{"formula": "lanthanum cobalt gallium boride LaCo₂Ga₂B", "sg": "P4/mmm", "case": "sheared by +3.38% between the [100] and [001] axes", "xc": "PET-OMat-S (machine-learned potential)", "lowest optical phonon at the zone centre (negative if imaginary) [cm⁻¹]": 101.0}
{"formula": "ordered Ta₀.₅Nb₀.₅Mo₄", "sg": "Cmmm", "xc": "HSE12s", "volume [Å³/atom]": 15.8}
{"formula": "ordered PbSe₀.₈Te₀.₂", "sg": "C2/m", "case": "[001] axis strained uniaxially by +1.5%", "xc": "PBEsol", "volume [Å³/atom]": 29.5}
{"formula": "FeRh₃Al₂ intermetallic", "sg": "P4/mmm", "xc": "HSE06", "net moment [μB/atom]": 0.75}
{"formula": "stibnite Sb₂S₃", "sg": "Pnma", "case": "+3% (001) biaxial strain", "xc": "rVV10", "energy relative to the unstrained cell [meV/atom]": 8.304, "mean in-plane stress, positive in tension [GPa]": 1.664}
{"formula": "CN₂OS₂", "sg": "P2₁2₁2₁", "case": "under 1 GPa", "xc": "rVV10", "remark": "without LO-TO splitting", "top optical phonon [cm-1]": 2138}
{"formula": "AlB₆N₄P₃", "sg": "R3m", "case": "-1.5% (0001) biaxial strain", "xc": "GFN1-xTB (tight binding)", "volume [Å³/atom]": 9.1}
{"formula": "VFe3", "sg": "Pm-3m", "case": "-0.5% uniaxial strain along [111]", "xc": "r2SCAN", "remark": "doubtful", "volume [Å³/atom]": 12.1}